Computed values

Calculations on the complex formed by Si at the Al position and Cl at the O position (Si$_\text{Al}$–Cl$_\text{O}$) in alpha-Al$_{2}$O$_{3}$ (charge +1, spin 1/2, about C1 symmetry, nucleus: O with 1 Si at 1.72 Å and 3 Al at 1.89 to 2.15 Å, 1.72 Å from the atom with the most spin) with PBEsol on HSE06 geometries (remark: this charge is never the stable one) yield an isotropic hyperfine interaction with the oxygen-17 nucleus of -73.2 MHz, an electron–nuclear dipolar coupling constant T for ¹⁷O (A∥ = A$_{iso}$ + 2T) of -6.61 MHz and a spin density integrated over the atom's Voronoi cell of 0.045 electrons.

With DD-PBE0 on HSE06 geometries, we obtain for the complex formed by Ta at the Zr position and Hf at the Zr position (Ta$_\text{Zr}$–Hf$_\text{Zr}$) in baddeleyite (O$_{2}$Zr) (charge 0, spin 1/2, about C1 symmetry, nucleus: O with 1 Ta at 2.12 Å, 1 Hf at 2.16 Å and 2 Zr at 2.26 to 2.28 Å, 2.12 Å from the atom with the most spin) an isotropic hyperfine interaction with the oxygen-17 nucleus of 1.43 MHz, an electron–nuclear dipolar coupling constant T for ¹⁷O (A∥ = A$_{iso}$ + 2T) of -2.76 MHz, an electric quadrupole interaction constant eQV_zz/h of O-17 of 1.13 MHz and a spin density integrated over the atom's Voronoi cell of 0.030 electrons.

Calculations on Sb on Ge's site next to a vacancy of Ge in rutile GeO2 (P42/mnm) (charge -2, spin 1/2, about C1 symmetry, nucleus: O with 2 Ge at 1.91 Å, with the most spin) with DD-PBE0 on HSE06 geometries yield an isotropic hyperfine interaction with the oxygen-17 nucleus of -56.6 MHz, an electron–nuclear dipolar coupling constant T for ¹⁷O (A∥ = A$_{iso}$ + 2T) of -133 MHz and a spin density integrated over the atom's Voronoi cell of 0.880 electrons.

With HSE, we obtain for the complex formed by S at the O position and Ca at the Hf position (S$_\text{O}$–Ca$_\text{Hf}$) in m-HfO$_{2}$ (charge -1, spin 1/2, on the O site with 3 Hf at a mean 2.08 Å, about C1 symmetry, nucleus: O with 3 Hf at 2.09 to 2.20 Å and 1 Ca at 2.35 Å, 2.94 Å from the atom with the most spin) (remark: this charge is never the stable one) an isotropic hyperfine interaction with the oxygen-17 nucleus of -13.6 MHz, an electron–nuclear dipolar coupling constant T for ¹⁷O (A∥ = A$_{iso}$ + 2T) of -5.47 MHz, an electric quadrupole interaction constant eQV_zz/h of O-17 of 0.65 MHz, an asymmetry parameter η of 0.31, a spin density integrated over the atom's Voronoi cell of 0.037 electrons and an integrated s spin density inside the atomic PAW sphere of 0.002 electrons.

With r²SCAN on HSE06 geometries, we obtain for the complex formed by Sn at the Si position and Mg at the Si position (Sn$_\text{Si}$–Mg$_\text{Si}$) in α-quartz O$_{2}$Si (P3$_{2}$21) (charge -1, spin 1/2, about C1 symmetry, nucleus: O with 1 Sn at 1.93 Å and 1 Mg at 2.01 Å, with the most spin) (remark: HSE06, which gave the structure, may spread the hole too far; in a test radical the isotropic part was over 25% off the all-electron value) an isotropic hyperfine interaction with the oxygen-17 nucleus of -83.7 MHz and an electron–nuclear dipolar coupling constant T for ¹⁷O (A∥ = A$_{iso}$ + 2T) of -90.7 MHz.

Calculations on Ni on Zn's site in wurtzite ZnO (P63mc) (charge 0, spin 1, about Cs symmetry, nucleus: O with 4 Zn at 1.97 to 1.98 Å, 4.95 Å from the atom with the most spin) with r²SCAN on HSE06 geometries (remark: in a test radical the isotropic part was over 25% off the all-electron value) yield an isotropic hyperfine interaction with the oxygen-17 nucleus of -1.07 MHz and an electron–nuclear dipolar coupling constant T for ¹⁷O (A∥ = A$_{iso}$ + 2T) of -0.28 MHz.

Calculations on vanadium at the Ga position in beta-Ga$_{2}$O$_{3}$ (charge 0, spin 1, on the Ga site with 6 O at a mean 2.00 Å, about Cs symmetry, nucleus: O with 2 Ga at 1.84 Å and 1 V at 1.95 Å, 1.95 Å from the atom with the most spin) with r²SCAN on HSE06 geometries (remark: in a test radical the isotropic part was over 25% off the all-electron value) yield an isotropic hyperfine interaction with the oxygen-17 nucleus of 2.39 MHz and an electron–nuclear dipolar coupling constant T for ¹⁷O (A∥ = A$_{iso}$ + 2T) of 1.74 MHz.

With HSE, we obtain for Pb at the Mg position (Pb$_\text{Mg}$) in B1 MgO (charge +1, spin 1/2, about Oh symmetry, nucleus: O with 5 Mg at 2.02 to 2.16 Å and 1 Pb at 2.24 Å, 2.24 Å from the atom with the most spin, mean of 6 alike) an isotropic hyperfine interaction with the oxygen-17 nucleus of -76.5 MHz, an electron–nuclear dipolar coupling constant T for ¹⁷O (A∥ = A$_{iso}$ + 2T) of -18.5 MHz, an electric quadrupole interaction constant eQV_zz/h of O-17 of -1.68 MHz, an asymmetry parameter η of 0.00, a spin density integrated over the atom's Voronoi cell of 0.108 electrons and an integrated s spin density inside the atomic PAW sphere of 0.009 electrons.

With DD-PBE0 on HSE06 geometries, we obtain for Ti on Hf's site next to Y on Hf's site in HfSiO4 (I41/amd) (charge 0, spin 1/2, about C1 symmetry, nucleus: O with 1 Si at 1.67 Å, 1 Ti at 2.18 Å and 1 Y at 2.33 Å, with the most spin) an isotropic hyperfine interaction with the oxygen-17 nucleus of -69.6 MHz, an electron–nuclear dipolar coupling constant T for ¹⁷O (A∥ = A$_{iso}$ + 2T) of -83.9 MHz, an electric quadrupole interaction constant eQV_zz/h of O-17 of -7.77 MHz and a spin density integrated over the atom's Voronoi cell of 0.524 electrons.

Calculations on Y on La's site in hexagonal La2O3 (P-3m1) (charge +1, spin 1/2, about C1 symmetry, nucleus: O with 1 Y at 2.26 Å and 3 La at 2.38 to 2.52 Å, 2.96 Å from the atom with the most spin) with r²SCAN on HSE06 geometries (remark: in a test radical the isotropic part was over 25% off the all-electron value) yield an isotropic hyperfine interaction with the oxygen-17 nucleus of -11.9 MHz and an electron–nuclear dipolar coupling constant T for ¹⁷O (A∥ = A$_{iso}$ + 2T) of -13.6 MHz.

With PBEsol on HSE06 geometries, we obtain for the complex formed by a vacant Zr site and P at the Si position (Va$_\text{Zr}$–P$_\text{Si}$) in zircon (O$_{4}$SiZr) (charge 0, spin 1/2, about C1 symmetry, nucleus: O with 1 Si at 1.70 Å and 1 Zr at 2.38 Å, with the most spin) (remark: this charge is never the stable one) an isotropic hyperfine interaction with the oxygen-17 nucleus of -18.1 MHz, an electron–nuclear dipolar coupling constant T for ¹⁷O (A∥ = A$_{iso}$ + 2T) of -93.9 MHz, an electric quadrupole interaction constant eQV_zz/h of O-17 of -9.82 MHz and a spin density integrated over the atom's Voronoi cell of 0.646 electrons.

With PBEsol on HSE06 geometries, we obtain for Cr at the Ti position (Cr$_\text{Ti}$) in tetragonal O$_{3}$SrTi (charge +1, spin 1/2, about C1 symmetry, nucleus: O with 1 Ti at 1.83 Å, 1 Cr at 2.11 Å and 4 Sr at 2.70 to 2.77 Å, 2.11 Å from the atom with the most spin) (remark: some of the distortion may be the host's own) an isotropic hyperfine interaction with the oxygen-17 nucleus of -0.43 MHz, an electron–nuclear dipolar coupling constant T for ¹⁷O (A∥ = A$_{iso}$ + 2T) of -1.54 MHz, an electric quadrupole interaction constant eQV_zz/h of O-17 of -1.34 MHz and a spin density integrated over the atom's Voronoi cell of 0.010 electrons.

With DD-PBE0 on HSE06 geometries, we obtain for Y on Ti's site in anatase TiO2 (I41/amd) (charge 0, spin 1/2, about C2v symmetry, nucleus: O with 2 Ti at 2.14 Å and 1 Y at 2.33 Å, with the most spin) (remark: a lower, rearranged state exists) an isotropic hyperfine interaction with the oxygen-17 nucleus of -41.2 MHz, an electron–nuclear dipolar coupling constant T for ¹⁷O (A∥ = A$_{iso}$ + 2T) of -127 MHz, an electric quadrupole interaction constant eQV_zz/h of O-17 of -14.1 MHz and a spin density integrated over the atom's Voronoi cell of 0.864 electrons.

With PBEsol on HSE06 geometries, we obtain for N on O's site next to Ti on In's site in bixbyite In2O3 (Ia-3) (charge +3, spin 1/2, on the In site with 6 O at a mean 2.19 Å, about C1 symmetry, nucleus: O with 4 In at 2.09 to 2.30 Å, 3.24 Å from the atom with the most spin) an isotropic hyperfine interaction with the oxygen-17 nucleus of -1.99 MHz, an electron–nuclear dipolar coupling constant T for ¹⁷O (A∥ = A$_{iso}$ + 2T) of -2.58 MHz, an electric quadrupole interaction constant eQV_zz/h of O-17 of -1.86 MHz and a spin density integrated over the atom's Voronoi cell of 0.015 electrons.

With r²SCAN on HSE06 geometries, we obtain for Pd at the Sn position (Pd$_\text{Sn}$) in rutile O$_{2}$Sn (P4$_{2}$/mnm) (charge -1, spin 1/2, about C2h symmetry, nucleus: O with 2 Sn at 1.99 to 2.00 Å and 1 Pd at 2.19 Å, 2.19 Å from the atom with the most spin, mean of 2 alike) (remark: in a test radical the isotropic part was over 25% off the all-electron value) an isotropic hyperfine interaction with the oxygen-17 nucleus of -98.9 MHz and an electron–nuclear dipolar coupling constant T for ¹⁷O (A∥ = A$_{iso}$ + 2T) of -20.3 MHz.

Calculations on the complex formed by Si at the Y position and Ca at the Y position (Si$_\text{Y}$–Ca$_\text{Y}$) in cubic O$_{3}$Y$_{2}$ (charge -1, spin 1/2, on the Y site with 6 O at a mean 2.28 Å and the Y site with 6 O at a mean 2.28 Å, about C1 symmetry, nucleus: O with 4 Y at 2.21 to 2.30 Å, 4.18 Å from the atom with the most spin) with PBEsol on HSE06 geometries (remark: this charge is never the stable one) yield an isotropic hyperfine interaction with the oxygen-17 nucleus of -12.7 MHz, an electron–nuclear dipolar coupling constant T for ¹⁷O (A∥ = A$_{iso}$ + 2T) of -2.14 MHz and a spin density integrated over the atom's Voronoi cell of 0.053 electrons.